Computed values

Crystal; Space group; System; Functional; Remark; Formation energy with the Fermi level at midgap [eV]
strontium orthostannate (Sr2SnO4); Cmce, No. 64; substitutional Cl on the O site (Cl_O), site 8f at 0 0.16 0.05, in the growth that favours it most; r²SCAN with HSE06 band edges; -; 0.79
BaBiSbO6; P-31c, No. 163; antisite Bi on the Ba sublattice (Bi_Ba), in equilibrium with the phases into which the crystal would decompose; r²SCAN with HSE06 band edges; further charges may be stable; 1.05
Li4Ca2MgSi2N6; C2/m, No. 12; substitutional Eu on the Ca site (Eu_Ca), in the growth that favours it most; r²SCAN with HSE06 band edges; -; 0.65
NaLi3SiO4; I4_1/a, No. 88; O vacancy (V_O), site 16f at 0.1 0.41 0.45, in the growth that favours it most; r²SCAN with HSE06 band edges; further charges may be stable; 0.33
NH4CsF2; Pnma; F on N's site, in equilibrium with the phases into which the crystal would decompose; r²SCAN with HSE06 band edges; further charges may be stable; 0.48
Cu2HgO4; I4_1/a, No. 88; substitutional Gd on the Hg site (Gd_Hg), in equilibrium with the phases into which the crystal would decompose; r²SCAN with HSE06 band edges; further charges may be stable; -0.61
BaZn2(PO4)2; P2_1/c, No. 14; Ba self-interstitial (Ba_i), in the growth that favours it most; r²SCAN with HSE06 band edges; further charges may be stable; 1.05
IGZO; R3m; K-on-Zn substitution, at the defect's most favorable μ limit; r²SCAN with HSE06 band edges; further charges may be stable; 3.04
podlesnoite (BaCa2(CO3)2F2); -; substitutional La on the Ba site (La_Ba), in the growth that favours it most; r²SCAN with HSE06 band edges; further charges may be stable; 0.61
Sr2Ti3O8; C2/m, No. 12; substitutional Al on the Ti site (Al_Ti), site 2a at 0 0 0, in the growth that favours it most; r²SCAN with HSE06 band edges; -; 0.85
ordered Ba0.5Ca0.5O; Pnma, No. 62; antisite Ba on the Ca sublattice (Ba_Ca), in the growth that favours it most; r²SCAN with HSE06 band edges; -; 0.57
praseodymium indate perovskite; -; indium-on-praseodymium antisite, at the defect's most favorable μ limit; r²SCAN with HSE06 band edges; further charges may be stable; 0.86
TiGe2O6; C2/c, No. 15; substitutional Al on the Ti site (Al_Ti), in the growth that favours it most; r²SCAN with HSE06 band edges; -; 1.03
magnesium orthotitanate (Mg2TiO4); P4_122, No. 91; substitutional Al on the Ti site (Al_Ti), in the growth that favours it most; r²SCAN with HSE06 band edges; -; 0.65
La3BO3N2; Pnma, No. 62; substitutional S on the N site (S_N), site 4c at 0.23 0.25 0.53, in the growth that favours it most; r²SCAN with HSE06 band edges; further charges may be stable; 1.62
Mg2Ti3O8; P6_3mc, No. 186; substitutional Ho on the Mg site (Ho_Mg), site 2b at 1/3 2/3 0.39, in the growth that favours it most; r²SCAN with HSE06 band edges; further charges may be stable; -1.38
Ba2TiSnO6; Fm-3m; Sn on Ba's site, in the growth that favours it most; r²SCAN with HSE06 band edges; further charges may be stable; 1.25
strontium magnesium molybdate (Sr2MgMoO6); I4/m, No. 87; substitutional Nb on the Mo site (Nb_Mo), in the growth that favours it most; r²SCAN with HSE06 band edges; -; 0.46
tausonite (STO); -; substitutional Cr on the Sr site (Cr_Sr), in the growth that favours it most; r²SCAN with HSE06 band edges; The perfect crystal gains by a distortion that a defect or a carrier set off in another calculation, so it is probably unstable at 0 K, and these numbers are for the undistorted form; 0.06
ordered CuGa0.5Al0.5SeS; C2, No. 5; substitutional Mn on the Cu site (Mn_Cu), site 2a at 0 0 0, in the growth that favours it most; r²SCAN with HSE06 band edges; -; 0.49
silicon pyrophosphate (SiP2O7); P6_3/m, No. 176; substitutional N on the O site (N_O), site 2c at 1/3 2/3 0.25, in the growth that favours it most; r²SCAN with HSE06 band edges; -; 0.97
PTO (PbTiO3); C2/c, No. 15; substitutional Ni on the Ti site (Ni_Ti), site 4e at 0 0.7 0.25, in the growth that favours it most; r²SCAN with HSE06 band edges; further charges may be stable; 0.64
BaAgP3O9; P2_12_12_1, No. 19; antisite Ba on the Ag sublattice (Ba_Ag), in the growth that favours it most; r²SCAN with HSE06 band edges; -; 2.00
cubic diamond (carbon); -; substitutional Si dopant (Si_C), in the growth that favours it most; r²SCAN with HSE06 band edges; -; 5.03